[r2SCAN] tetragonal ordered RuGe0.5Si0.5 [P4/mmm], -2% biaxial strain in the (110) plane: lattice strain perpendicular to the (110) planes = 2.042 %
[PBEsol] Ga2AlP3 [I-4m2], +1% biaxial strain in the (110) plane: lattice strain perpendicular to the (110) planes = -0.948 %
[r2SCAN] tetragonal KIn2CP [P4mm], -1.5% biaxial strain in the (110) plane: lattice strain perpendicular to the (110) planes = 0.503 %
[r2SCAN] tetragonal ordered In0.75Ga0.25Te [I422], +3% biaxial strain in the (110) plane: lattice strain perpendicular to the (110) planes = -1.718 %
[PBEsol] tetragonal Al2Au [I4/mcm], +1.5% biaxial strain in the (110) plane: lattice strain perpendicular to the (110) planes = -2.127 %
[PBE] tetragonal SrCaCo2O4 [I4/mmm], -0.75% biaxial strain in the (110) plane: lattice strain perpendicular to the (110) planes = 0.591 %
[r2SCAN] tetragonal Pb2HfZrO6 [I4mm], +1% biaxial strain in the (110) plane: lattice strain perpendicular to the (110) planes = -0.652 %
[PBEsol] tetragonal HfZr2NbO8 [P-4m2], -3% biaxial strain in the (110) plane: lattice strain perpendicular to the (110) planes = 1.475 %
[PBE] tetragonal EuPd2Ge2 [P4/nmm], +0.75% biaxial strain in the (110) plane: lattice strain perpendicular to the (110) planes = -0.953 %
[r2SCAN] tetragonal Sr2AlTaO6 [P4/mmm], +1.5% biaxial strain in the (110) plane: lattice strain perpendicular to the (110) planes = -0.879 %
[PBEsol] tetragonal Ba2LaAg3O6 [P4/mmm], +4.5% biaxial strain in the (110) plane: lattice strain perpendicular to the (110) planes = -3.533 %
[PBE] tetragonal CsMn2P2 [I4/mmm], -2.25% biaxial strain in the (110) plane: lattice strain perpendicular to the (110) planes = 0.724 %
[r2SCAN] tetragonal ordered Zr0.25Ti0.75O2 [P-4m2], -2.4% biaxial strain in the (110) plane: lattice strain perpendicular to the (110) planes = 2.698 %
[PBEsol] ThCr2Si2-type LaCo2P2, +3% biaxial strain in the (110) plane: lattice strain perpendicular to the (110) planes = -2.160 %
[PBE] tetragonal Co2ZrSi2 [I4/mmm], -3% biaxial strain in the (110) plane: lattice strain perpendicular to the (110) planes = 2.123 %
[PBE] CuAu-ordered Al0.5Ga0.5As [P-4m2], -3% biaxial strain in the (110) plane: lattice strain perpendicular to the (110) planes = 2.624 %
[PBE] HfTiO4 [P-421m], -1.6% biaxial strain in the (110) plane: lattice strain perpendicular to the (110) planes = 0.573 %
[PBE] tetragonal NaAlSi [P4/nmm], +0.5% biaxial strain in the (110) plane: lattice strain perpendicular to the (110) planes = -0.364 %
[r2SCAN] tetragonal Sr2FeNbO6 [P4/mmm], +1.5% biaxial strain in the (110) plane: lattice strain perpendicular to the (110) planes = -1.036 %
[r2SCAN] tetragonal rutile SnO2, +2% biaxial strain in the (110) plane: lattice strain perpendicular to the (110) planes = -0.747 %
[PBEsol] alpha-cristobalite GeO2, +0.8% biaxial strain in the (110) plane: lattice strain perpendicular to the (110) planes = -0.489 %
[PBE] tetragonal ordered Mg0.5Zn0.5O [P-4m2], -2.4% biaxial strain in the (110) plane: lattice strain perpendicular to the (110) planes = 3.226 %
[PBE] tetragonal Ba2ZrTiO6 [P4mm], +3% biaxial strain in the (110) plane: lattice strain perpendicular to the (110) planes = -1.751 %
[PBEsol] Ba3Si4 [P42/mnm], -0.75% biaxial strain in the (110) plane: lattice strain perpendicular to the (110) planes = 0.643 %
[PBE+D3(BJ)] tetragonal Ti2CO2 [I-4m2], -2.4% biaxial strain in the (110) plane: lattice strain perpendicular to the (110) planes = 1.944 %
[PBEsol] tetragonal In4SbAs2P [P-42m], -2% biaxial strain in the (110) plane: lattice strain perpendicular to the (110) planes = 1.605 %
[PBE] CoNi2Si6 [I4/mmm], +1% biaxial strain in the (110) plane: lattice strain perpendicular to the (110) planes = -1.115 %
[PBE] tetragonal ordered CdS0.5Te0.5 [P-4m2], +1% biaxial strain in the (110) plane: lattice strain perpendicular to the (110) planes = -1.340 %
[PBEsol] tetragonal EuZn2Ge2 [P4/nmm], +3% biaxial strain in the (110) plane: lattice strain perpendicular to the (110) planes = -1.958 %
[PBEsol] tetragonal TiRuIrAl [P4mm], +3.6% biaxial strain in the (110) plane: lattice strain perpendicular to the (110) planes = -2.575 %
[PBE] tetragonal Ba2TiSnO6 [P4/mmm], -2% biaxial strain in the (110) plane: lattice strain perpendicular to the (110) planes = 1.203 %
[r2SCAN] W3MoO12 [P4/mmm], +2.4% biaxial strain in the (110) plane: lattice strain perpendicular to the (110) planes = -1.834 %